First-principles data

Within PBE, tetragonal O₃RuSr (I4/mcm) (biaxially strained by +2% in the (001) plane, cell otherwise fixed) is found to have a mean nearest-neighbour (NN) spacing of 2.137 Å, a minimum distance from Ru to its nearest neighbors of 2.008 Å and a maximum distance from Ru to its first-shell neighbors of 2.032 Å. Cr₂FeKO₈ (C2/m) (biaxially strained by +2% in the (001) plane, cell otherwise fixed) was studied in PBE, where its hole conductivity effective mass (directional harmonic mean) equals 3.077 m0, its maximum local spin moment equals 3.896 Bohr magnetons, its strain energy equals 3.116 meV atom⁻¹ and its mean in-plane stress (negative in compression) equals 1.815 GPa. Within rev-vdW-DF2, GeO₃Ti (R3̄) is found to have a theoretical min. direct gap of 1.585 eV. Within r2SCAN, tetragonal PtS (+3.6% shear, axes [110] and [001]) is found to have a lowest ω_opt(Γ) (< 0 if imaginary) of 107.8 cm⁻¹. SSeTe₂Zr₂ (P3m1) was studied in PBE+D3(BJ), where its lattice parameter a equals 3.786 Å, its unit-cell edge length c equals 12.54 Å, its D_calc equals 5.854 g/cm³, its mean nearest-neighbour (NN) spacing equals 2.708 Å, its minimum distance from Te to its nearest neighbors equals 2.902 Å and its maximum distance from Te to its first-shell neighbors equals 2.913 Å. ordered Zr₀.₅Ti₀.₅Pb (Pmma) (+3% uniaxial deformation along [100]) was studied in LDA, where its maximum distance from Ti to its first-shell neighbors equals 3.360 Å and its avg. transverse strain ε_T equals -1.148 %. A sheet of BiSbSe2Te (+4% uniaxial strain along a shortest lattice vector) was studied in HSE06, where its theoretical min. direct gap equals 1.544 eV. Within EAM (force field), AgAl₄Cu₁₁ (P4̄m2) (remark: doubtful: it relaxed to a cell whose proportions differ from the given one's by over 8%) is found to have a mean atomic volume of 13.7 Å³ per atom. Within PBE+D3, AuBr (I4₁/amd) (under 4 GPa) is found to have a hole conductivity effective mass (directional harmonic mean) of 0.335 m0. Co₃Fe₄Ni (Pmm2) (under biaxial strain of +2% in the (010) plane) was studied in PBE, where its density of states within about 0.2 eV of the Fermi energy equals 1.018 states/eV per atom, its spin polarisation in the vicinity of the Fermi level equals -68.28 % and its maximum local spin moment equals 2.597 Bohr magnetons. A 2D slab of BiP was studied in HSE06@PBE (remark: doubtful: the step to a band edge, which was taken from another method's bands, may not hold here), where its theoretical min. direct gap equals 0.287 eV. CGePbSn (Pmm2) was studied in PBE, where its heat of formation equals 0.78 eV per atom. Within r2SCAN, HLiS (Ama2) is found to have a static ε_r of 4.9. ordered InP₀.₅As₀.₅ (Cm) (under biaxial strain of +1.6% in the (001) plane) was studied in PBEsol, where its strain energy equals 5.033 meV atom⁻¹ and its mean in-plane stress (negative in compression) equals 1.886 GPa. Within r²SCAN+rVV10, SnSi5 (C2/m) (+3% biaxial strain in the (100) plane) is found to have a theoretical min. direct gap of 0.633 eV. BiLiPb (F4̄3m) was studied in LDA, where its density of states within about 0.2 eV of the Fermi energy equals 0.260 states/eV per atom, its average Fermi velocity equals 5.245 10⁵ m/s, its C11 equals 34.77 GPa, its C12 equals 33.94 GPa and its C44 equals -7.76 GPa.